Task: estimate the r2SCAN molecular dynamics result for the recoil ejection of SiF3 from the surface of α-cristobalite SiO2(101) with 4.9 F per nm², then modified (O replaced by 2 F: 3.7 per nm²) (kick along the outward normal to the group SiF3 as a whole, which has 1 Si-O bond to the surface and whose Si lies 1.02 Å below the highest atom, 1.63 nm² cell at 0 K, one trajectory after a recoil of 10.96 eV, the departing fragment being the kicked atoms with any ligands that hung on them, less any that have broken away).
Answer: kinetic energy associated with the fragment's normal velocity at 12.14 fs 8.54 eV, kinetic energy associated with the fragment's normal velocity at 23.99 fs 5.77 eV, kinetic energy associated with the fragment's normal velocity at 40.5 fs 2.69 eV, kinetic energy associated with the fragment's normal velocity at 67.09 fs 0.81 eV, kinetic energy associated with the fragment's normal velocity at 105.9 fs 0.94 eV and kinetic energy associated with the fragment's normal velocity at 144.9 fs 0.49 eV

Task: estimate the r2SCAN molecular dynamics result for the recoil ejection of HfBr2 from the surface of originally bare monoclinic HfO₂(1̄11) on which O has been replaced by 2 Br at 3.1 per nm² (single trajectory, E_recoil = 30.62 eV, HfBr₂ with its bridging ligands kicked collectively along the outward normal, 4 Hf–O + 3 Br–Hf bonds to the surface, Hf depth 2.50 Å below the top atom, cell area 1.31 nm², 0 K, leaving fragment = kicked atoms + ligands still attached − any lost).
Answer: kinetic energy associated with the fragment's normal velocity at 114 fs 6.82 eV, kinetic energy associated with the fragment's normal velocity at 137.74 fs 6.23 eV, kinetic energy associated with the fragment's normal velocity at 168.04 fs 4.77 eV, kinetic energy associated with the fragment's normal velocity at 197.65 fs 3.61 eV, kinetic energy associated with the fragment's normal velocity at 233.07 fs 3.09 eV and kinetic energy associated with the fragment's normal velocity at 271.27 fs 2.70 eV

Task: estimate the r2SCAN molecular dynamics result for the recoil ejection of WH from the surface of H-modified W(110) (4.7 H nm⁻² added to the bare surface) (recoil of 11.4 eV along the outward normal given to the entire WH group with the ligands it shares with neighbours, 10 W–W, 1 W–H and 2 H–W bonds to the surface, W 1.11 Å beneath the top atom, cell area 0.85 nm², 0 K, one trajectory, leaving fragment counted as the kicked atoms and ligands that stayed on, excluding any that detached).
Answer: kinetic energy associated with the fragment's normal velocity at 16.19 fs 10.00 eV, kinetic energy associated with the fragment's normal velocity at 31.59 fs 8.34 eV, kinetic energy associated with the fragment's normal velocity at 48.84 fs 6.70 eV, kinetic energy associated with the fragment's normal velocity at 70.84 fs 4.71 eV, kinetic energy associated with the fragment's normal velocity at 95.04 fs 3.09 eV and kinetic energy associated with the fragment's normal velocity at 125.43 fs 1.94 eV

Task: estimate the r2SCAN molecular dynamics result for the recoil ejection of MgCl from the surface of MgO(100) after 5.7 per nm² O-to-2 Cl replacements on the bare surface (kick along the outward normal to the group MgCl as a whole with ligands that it shared with its neighbours, which has 5 Mg-Cl and 1 Cl-Mg bonds to the surface and whose Mg lies 1.42 Å below the highest atom, 1.41 nm² cell at 0 K, one trajectory after a recoil of 7.92 eV, the departing fragment being the kicked atoms with any ligands that hung on them, less any that have broken away).
Answer: kinetic energy associated with the fragment's normal velocity at 88.63 fs 1.95 eV, kinetic energy associated with the fragment's normal velocity at 113.99 fs 0.82 eV, kinetic energy associated with the fragment's normal velocity at 140.81 fs 1.18 eV, kinetic energy associated with the fragment's normal velocity at 170.06 fs 0.61 eV, kinetic energy associated with the fragment's normal velocity at 208.69 fs 0.58 eV and kinetic energy associated with the fragment's normal velocity at 258.55 fs 0.36 eV

Task: estimate the r2SCAN molecular dynamics result for the recoil ejection of F from the surface of p(2×2)-reconstructed Si(100) slab (initially adsorbate-free, tilted dimers) with F added at a surface density of 16.9 nm⁻² (kick along the outward normal to the F atom, which has 1 F-Si bond to the surface and is outermost, 1.18 nm² cell at 0 K, one trajectory after a recoil of 4.419 eV, the departing fragment being the kicked atoms with any ligands that hung on them, less any that have broken away) (remark: may be off, as the trajectory didn't conserve energy well).
Answer: kinetic energy associated with the fragment's normal velocity at 8.28 fs 3.43 eV, kinetic energy associated with the fragment's normal velocity at 18.48 fs 1.51 eV, kinetic energy associated with the fragment's normal velocity at 44.38 fs 1.01 eV, kinetic energy associated with the fragment's normal velocity at 58.98 fs 0.43 eV, kinetic energy associated with the fragment's normal velocity at 129.97 fs 0.49 eV and kinetic energy associated with the fragment's normal velocity at 168.86 fs 0.21 eV

Q: What does r2SCAN molecular dynamics give for the recoil ejection of RuO from the surface of O-modified Ru(0001) (1.3 O nm⁻² added to the bare surface) (recoil of 10.3 eV along the outward normal given to the entire RuO group with the ligands it shares with neighbours, 9 Ru–Ru and 2 O–Ru bonds to the surface, Ru 1.09 Å beneath the top atom, cell area 0.76 nm², 0 K, one trajectory, leaving fragment counted as the kicked atoms and ligands that stayed on, excluding any that detached)?
A: The kinetic energy associated with the fragment's normal velocity at 14.13 fs is 8.50 eV, the kinetic energy associated with the fragment's normal velocity at 28.37 fs is 6.29 eV, the kinetic energy associated with the fragment's normal velocity at 44.06 fs is 4.48 eV, the kinetic energy associated with the fragment's normal velocity at 64.56 fs is 2.59 eV, the kinetic energy associated with the fragment's normal velocity at 88.56 fs is 2.99 eV and the kinetic energy associated with the fragment's normal velocity at 115.56 fs is 1.18 eV.

Q: What does r2SCAN molecular dynamics give for the recoil ejection of InF from the surface of a-InGaZnO₄ with each replaced O exchanged for 2 F, 7.7 per nm², starting from the bare surface (kick along the outward normal to the group InF as a whole with ligands that it shared with its neighbours, which has 2 In-O, 3 In-F and 1 F-Zn bonds to the surface and whose In lies 1.78 Å below the highest atom, 1.16 nm² cell at 0 K, one trajectory after a recoil of 9.486 eV, the departing fragment being the kicked atoms with any ligands that hung on them, less any that have broken away) (remark: may be off, as the trajectory didn't conserve energy well; a learned potential made the glass)?
A: The kinetic energy associated with the fragment's normal velocity at 15.22 fs is 8.10 eV, the kinetic energy associated with the fragment's normal velocity at 31.8 fs is 6.20 eV, the kinetic energy associated with the fragment's normal velocity at 48.55 fs is 4.99 eV, the kinetic energy associated with the fragment's normal velocity at 66.69 fs is 3.80 eV, the kinetic energy associated with the fragment's normal velocity at 90.94 fs is 2.42 eV and the kinetic energy associated with the fragment's normal velocity at 121.6 fs is 1.42 eV.